First-principles data

1. β-Si3N4(0001) (NH2: 6.0/nm², NH: 6.0/nm²), reaction Ga-N-H* + SiH2Cl2 → Ga-N-SiH2Cl* + HCl (next cycle's ligand exchange; following N-H* + GaMe3 → N-GaMe2* + CH4 and then N-GaMe2* + NH3 → N-GaMe(NH2)* + CH4 and then N-GaMe(NH2)* + NH3 → N-Ga(NH2)2* + CH4; the grafted Ga is bonded to one N and one NH2 of the surface), simulation cell of area 1.50 nm²: RPBE//r2SCAN+rVV10 (remark: r2SCAN+rVV10 missed its lab check on barriers; a higher saddle may lie on the way) barrier height ΔE‡ referenced to the adsorbed reactant state 0.84 eV, transition-state energy relative to the separated reactants 0.25 eV, reverse activation barrier from an intermediate 0.74 eV, effective barrier with desorption included (largest climb from any state to a later one along the reaction path) 0.86 eV
2. α-cristobalite SiO2(101) with a single-silanol density of 4.9 nm⁻², reaction O-Ta(NMe2)4* + H2S → O-Ta(NMe2)3(SH)* + HNMe2 (co-reactant's ligand exchange; following O-H* + Ta(NMe2)5 → O-Ta(NMe2)4* + HNMe2; the grafted Ta is bonded to one O of the surface), simulation cell of area 1.63 nm²: HSE06-D3(BJ)//r2SCAN+rVV10 with a ωB97M-V cluster correction (remark: r2SCAN+rVV10 missed its lab check on barriers; a lower path may exist) barrier height ΔE‡ referenced to the adsorbed reactant state 0.26 eV, transition-state energy relative to the separated reactants -0.19 eV, reverse barrier height measured from the adsorbed product state 1.16 eV, effective barrier with desorption included (largest climb from any state to a later one along the reaction path) 0.82 eV
3. Ge(110)-H surface, reaction GeH3SiH3(g) + H* → GeH3* + SiH4(g) (exchange with a surface group; the molecule's Ge atom gives one of its own H atoms to the leaving group, and takes the surface's) at a surface Ge atom, surface supercell of 1.36 nm²: rev-vdW-DF2//r2SCAN+rVV10 (remark: not checked against measurements) forward reaction barrier from the adsorbed state 1.36 eV, transition-state energy relative to the separated reactants 1.12 eV, reverse reaction barrier relative to the adsorbed product state 1.65 eV, overall reaction barrier, maximum energy rise from any state to a subsequent state, including product desorption 1.36 eV
4. slab of Si(100)-(2×1) with one NH2 and one H bonded to every dimer, NH2 lining one side of the row and H the other, etch step (*Si)2(*SiH)Si(NH2) + HF(g) + HF(g) → (*Si)2SiF(NH2) + *SiH2 + HF(g) (HF breaking the Si-Si dimer bond, with a second HF as the proton's relay), in-plane cell area of 1.18 nm²: HSE06-D3(BJ)//r2SCAN+rVV10 (remark: r2SCAN+rVV10 missed its lab check on barriers; a higher saddle may lie on the way; the relay never takes the proton) ΔE‡ relative to the adsorbed reactants 2.06 eV, transition-state energy relative to the separated reactants 0.51 eV, reverse activation energy from an intermediate 2.26 eV